Computed values

formula, case, method, remark, result
"CO adsorbed at the fluorinated (-111) face of monoclinic HfO2, 18.3 F per square nanometre", "molecular adsorption, coverage 0.76 nm⁻²", RPBE-D3//r2SCAN+rVV10, "not checked against measurements; the surface is metastable, as it has a lower form", "adsorption energy, defined as E(adsorbate/surface) − E(surface) − E(free adsorbate) -0.08 eV"
CO(ad) on Rh(111) precovered with the same species at an areal density of 4.0 nm⁻², lateral cell area: 1.01 nm², r2SCAN+rVV10//rev-vdW-DF2, the same calculation in rev-vdW-DF2 missed its lab check on clean surfaces; the slab's lower magnetic state isn't used, energy of adsorption (negative = exothermic) -2.15 eV; adsorption energy penalty vs. the clean surface (positive = weaker binding) 0.16 eV
"AlMe2Cl adsorbed on fluorinated wurtzite ZnO(10-10), with 11.9 F per nm²", "molecular adsorption, coverage 0.75 nm⁻²", HSE06-D3//r2SCAN+rVV10, "not checked against measurements; counts from the monomer, though the vapour can be largely dimers; the surface is metastable, as it has a lower form; at best metastable, as a reacted form is lower in r2SCAN+rVV10; a bond of the surface opens", "adsorption energy, defined as E(adsorbate/surface) − E(surface) − E(free adsorbate) -1.95 eV"
CF3COOH adsorbed on the amorphous SiO2 surface carrying 4.1 OH per square nanometre, "molecular adsorption, coverage 0.69 nm⁻²", rev-vdW-DF2//r2SCAN+rVV10, "the same calculation in r2SCAN+rVV10 missed its lab check; one small patch, and a learned potential made the glass; the surface is metastable, as it has a lower form", "adsorption energy, defined as E(adsorbate/surface) − E(surface) − E(free adsorbate) -0.92 eV"
MoO2Cl2 on bare hex-La2O3(0001), "molecular adsorption, coverage 0.83 nm⁻²", RPBE-D3//r2SCAN+rVV10, not checked against measurements, "adsorption energy, defined as E(adsorbate/surface) − E(surface) − E(free adsorbate) -1.90 eV"
H2S on the fluorinated rutile SnO2(110) surface carrying 4.7 terminal and 4.7 bridging F atoms per nm², "molecular adsorption, coverage 0.78 nm⁻²", ωB97M-V//r2SCAN+rVV10, not checked against measurements; depends on the slab's thickness, "adsorption energy, defined as E(adsorbate/surface) − E(surface) − E(free adsorbate) -0.32 eV"
"AlMe3 adsorbed on Si(100)-(2×1), with one NH2 and one H on each dimer, and every NH2 on the same side of the row", "molecular adsorption, coverage 0.85 nm⁻²", CCSD(T)-corrected RPA+rSE//r2SCAN+rVV10, "not checked against measurements; counts from the monomer, though the vapour can be largely dimers", "adsorption energy, defined as E(adsorbate/surface) − E(surface) − E(free adsorbate) -1.32 eV"
"Zr(NEtMe)4 adsorbed on 4H-SiC(0001), with one OH on each top Si atom", "coverage 0.56 per nm², intact", RPBE-D3//r2SCAN+rVV10, not checked against measurements; an idealized termination, "adsorption energy, defined as E(adsorbate/surface) − E(surface) − E(free adsorbate) -0.75 eV"
"Hf(NEtMe)4 adsorbed on Ge(100)-(2×1), with one H on each dimer atom", "molecular adsorption, coverage 0.39 nm⁻²", HSE06-D3//r2SCAN+rVV10, not checked against measurements, "adsorption energy, defined as E(adsorbate/surface) − E(surface) − E(free adsorbate) -0.95 eV"
SiFI3 adsorbed on Ru/Si-terminated CsCl-type RuSi(110), -, rev-vdW-DF2, "this method missed its lab check; some starts fell apart, so it may be short-lived", "energy of adsorption (negative = exothermic) -1.13 eV; energy of formation from HF(g), SiH4(g), HI(g) and H2(g) -4.29 eV"
"Mo(CO)6 on TiN(111) terminated by a complete O layer in the following N positions, with H on one third of the O", "molecular adsorption, coverage 1.08 nm⁻²", rev-vdW-DF2, not checked against measurements; an idealized termination, "adsorption energy, defined as E(adsorbate/surface) − E(surface) − E(free adsorbate) -0.45 eV"
"atomic N adsorbed on diamond(100)-(2×1), with one H on each dimer atom", 0.99 adsorbates per nm², r2SCAN+rVV10, "not checked against measurements; at best metastable, as a reacted form is lower in r2SCAN+rVV10", "adsorption energy, defined as E(adsorbate/surface) − E(surface) − E(free adsorbate) -0.09 eV; adsorption energy using one-half the total energy of free N2 as the zero 4.70 eV"
MoCl4 adsorbed on Mo(110) precovered with 10.7 NH per nm², 1.12 nm² cell, rev-vdW-DF2, "this method missed its lab check on clean surfaces; the layer rearranges into a higher form than its reference, and a lower one may exist; an adsorbed state may be short-lived", energy of adsorption (negative = exothermic) -2.48 eV
AlHF2 adsorbed on Al/Ni-terminated NiAl(110), -, optB88-vdW//rev-vdW-DF2, the same calculation in rev-vdW-DF2 missed its lab check, "energy of adsorption (negative = exothermic) -1.85 eV; formation energy relative to Al(s), HF(g) and H2(g) -4.34 eV"
Nb(NtBu)(NEt2)3 adsorbed on bare Cu(111), "molecular adsorption, coverage 0.67 nm⁻²", vdW-DF2, the same calculation in r2SCAN+rVV10 missed its lab check, "adsorption energy, defined as E(adsorbate/surface) − E(surface) − E(free adsorbate) -0.95 eV"
"atomic F adsorbed on bare cubic TaN(100), distorted", 0.65 adsorbates per nm², r2SCAN+rVV10, "this method missed its lab check; distant slab atoms move, so it may depend on the cell's size; the thin slab distorts; the surface is metastable, as it has a lower form", "adsorption energy, defined as E(adsorbate/surface) − E(surface) − E(free adsorbate) -5.93 eV; adsorption energy using one-half the total energy of free F2 as the zero -5.07 eV"
"atomic Cl/Cu2O(111), clean surface", 0.81 adsorbates per nm², r2SCAN+rVV10, "not checked against measurements; a self-trapped state could be lower; the gap nearly closes, so it's sensitive to the cell and method; distant slab atoms move, so it may depend on the cell's size; the surface is metastable, as it has a lower form", "adsorption energy, defined as E(adsorbate/surface) − E(surface) − E(free adsorbate) -3.51 eV; adsorption energy using one-half the total energy of free Cl2 as the zero -2.20 eV"
"hexafluorobutadiene adsorbed on fluorinated α-Al2O3(0001), with 15.3 bridging F per nm²", "coverage 0.73 per nm², intact", r2SCAN+rVV10, not checked against measurements, "adsorption energy, defined as E(adsorbate/surface) − E(surface) − E(free adsorbate) -0.45 eV"
"HF on OH/H-terminated AlN(10-10), one OH per top Al and one H per top N", "molecular adsorption, coverage 1.08 nm⁻²", rev-vdW-DF2//r2SCAN+rVV10, "not checked against measurements; the surface is metastable, as it has a lower form", "adsorption energy, defined as E(adsorbate/surface) − E(surface) − E(free adsorbate) -0.71 eV"
Co(CH2CHCH2)(CO)3* on Co/Si-terminated CoSi(100) with Si* preadsorbed at 14.1 nm⁻², lateral cell area: 1.56 nm², optB88-vdW//rev-vdW-DF2, the same calculation in rev-vdW-DF2 missed its lab check on clean surfaces, energy of adsorption (negative = exothermic) -0.74 eV
RuCp2 adsorbed on a free monolayer of h-BN, "coverage 0.74 per nm², intact", RPBE-D3//r2SCAN+rVV10, not checked against measurements, "adsorption energy, defined as E(adsorbate/surface) − E(surface) − E(free adsorbate) -0.46 eV"
RuO4 adsorbed on bare monoclinic WO3(001), "coverage 0.92 per nm², intact", r2SCAN+rVV10, not checked against measurements, "adsorption energy, defined as E(adsorbate/surface) − E(surface) − E(free adsorbate) -0.86 eV"
CH3CHNCH3(ads) on IrAl(110) with Al/Ir termination, -, RPBE//rev-vdW-DF2, the same calculation in rev-vdW-DF2 missed its lab check, "energy of adsorption (negative = exothermic) -0.25 eV; ΔE_form with CH4, NH3 and H2 gases as the energy reference 3.55 eV"
Zn(C2H5)F/Ir(111), -, RPBE//rev-vdW-DF2, "the same calculation in rev-vdW-DF2 missed its lab check; some starts fell apart, so it may be short-lived", "energy of adsorption (negative = exothermic) -0.40 eV; formation energy relative to Zn(s), CH4(g), HF(g) and H2(g) 1.26 eV"
EtCpH adsorbed on Si-terminated IrSi(011) (axes b < a < c), EtCpH: 1-ethylcyclopentadiene, RPBE//rev-vdW-DF2, the same calculation in rev-vdW-DF2 missed its lab check, energy of adsorption (negative = exothermic) -0.51 eV; ΔE_f [CH4(g)/H2(g) reference] 7.44 eV
HCOOH on NH2/OH/NH-terminated amorphous Si2N2O (1.7/3.4/3.4 groups per nm²), "molecular adsorption, coverage 0.85 nm⁻²", ωB97M-V//r2SCAN+rVV10, "not checked against measurements; one small patch, and a learned potential made the glass; the surface is metastable, as it has a lower form", "adsorption energy, defined as E(adsorbate/surface) − E(surface) − E(free adsorbate) -0.87 eV"
HF adsorbed on the clean NiO(100) surface, "molecular adsorption, coverage 0.73 nm⁻²", rev-vdW-DF2//r2SCAN+rVV10, "not checked against measurements; no Hubbard U; at best metastable, as a reacted form is lower in r2SCAN+rVV10", "adsorption energy, defined as E(adsorbate/surface) − E(surface) − E(free adsorbate) -0.51 eV"
"1,3-dimethylimidazol-2-ylidene adsorbed on β-Si3N4(0001) with 6.0 NH2 and 6.0 NH per nm²", "molecular adsorption, coverage 0.67 nm⁻²", ωB97M-V//r2SCAN+rVV10, not checked against measurements, "adsorption energy, defined as E(adsorbate/surface) − E(surface) − E(free adsorbate) -0.64 eV"
Al(CH3CH(CH2)CH3)2F adsorbed on Al-terminated Al3Ta(110), -, RPBE//rev-vdW-DF2, the same calculation in rev-vdW-DF2 missed its lab check, "energy of adsorption (negative = exothermic) -0.49 eV; formation energy relative to Al(s), CH4(g), HF(g) and H2(g) 4.54 eV"
adsorbed HF on a bare β-Mo2N (001) surface, "molecular adsorption, coverage 0.69 nm⁻²", rev-vdW-DF2, "the same calculation in r2SCAN+rVV10 missed its lab check; the surface is metastable, as it has a lower form", "adsorption energy, defined as E(adsorbate/surface) − E(surface) − E(free adsorbate) -0.44 eV"
NH3 over Ru(0001) partly covered by a (2×2) O adlayer of one-quarter monolayer in hcp threefold hollows, "molecular adsorption, coverage 0.99 nm⁻²", RPBE, not checked against measurements, "adsorption energy, defined as E(adsorbate/surface) − E(surface) − E(free adsorbate) -0.92 eV"
acetic acid adsorbed on bare GaAs(110), "coverage 0.74 per nm², intact", RPBE-D3//r2SCAN+rVV10, the same calculation in r2SCAN+rVV10 missed its lab check, "adsorption energy, defined as E(adsorbate/surface) − E(surface) − E(free adsorbate) -0.71 eV"